With r2SCAN, we obtain for an O atom (neighbours Ga at 1.84 Å (which has 3 O), Zn at 1.94 Å (4 O), In at 2.07 Å (5 O); 2.95 Å from the defect) at an O vacancy holding one H (charge 0; as H on metal; the missing O was bonded to 3 Ga; nearest metals Ga at 1.8 Å, Ga at 1.8 Å, Ga at 2.0 Å, Ga at 3.5 Å and Zn at 3.5 Å) in amorphous indium gallium zinc oxide with an atomic ratio of In:Ga:Zn = 1:3:2 (remark: a learned potential made the glass; it may ionize in a larger cell; this form is never the stable one in HSE06) an atomic s spin population ρs in the PAW sphere of 0.006 electrons and an atomic p spin population (PAW sphere) of 0.043 electrons.
Calculations on the Si-Mg pair (Si_Hf–Mg_Hf) in o-HfO2 (space group No. 29) (ground-state structure at each charge state q) with HSE06 (remark: it may have changed its form; not checked against measurements) yield a change in defect formation energy at +2% biaxial strain in the (001) plane for charge state -2, with the Fermi level at the VBM of -68 meV.